First-principles data

* OCH₂CF₃⁻ + ZrCl₃ fragmentation channel in DEA to gaseous ZrCl₃(OCH₂CF₃): PBE0-D3(BJ)//ωB97X-D3(BJ) (remark: not checked against measurements) E_th (thermochemical, 0 K) 2.50 eV
* O vacancy near the interface of a-Al₂O₃ on In₂O₃(001) in the bixbyite (Ia-3) structure, 0.0 Å into the amorphous Al2O3 from interface 2, total charge 0, reaction: the O vacancy + H2 → 2 H on its cations: r²SCAN + harmonic transition-state theory (remark: one path at one site in one model; only H's modes are counted; no tunnelling; not checked against measurements) H/D KIE for the forward step at 125 °C 4.0, H/D KIE for the forward step at 400 °C 2.6, reverse H/D kinetic isotope effect at 125 °C 2.2, reverse H/D kinetic isotope effect at 400 °C 1.7
* AlH₃(N(CH₃)₃) adsorbed on the Mo(110) surface: rev-vdW-DF2 (remark: some starts fell apart, so it may be short-lived) shortest Al–Mo bond length between adsorbate and surface 2.59 Å, shortest H–Mo bond length between adsorbate and surface 1.85 Å, d_Al–N of the adsorbed species 2.01 Å, d_C–N of the adsorbed species 1.49 Å, maximum Al-H bond length within the adsorbate 1.80 Å
* gas-phase reaction MoF6 + NH3 → MoF5(NH2) + HF: ωB97M-V//PBE0-D3(BJ) (remark: not checked against measurements) ΔrH(298 K) 30.5 kJ mol⁻¹, Gibbs free energy of reaction at 298 K and 1 bar 27 kJ mol⁻¹, Gibbs free energy of reaction at 500 K and 1 bar 25 kJ mol⁻¹, Gibbs free energy of reaction at 700 K and 1 bar 22 kJ mol⁻¹